{"compound": "Cu2Ga3", "space_group": "P-3m1", "system": "+0.75% uniaxial strain along [0001]", "method": "PET-OMAD-S (machine-learned potential)", "remark": "without LO-TO splitting", "top optical phonon [cm⁻¹]": 212}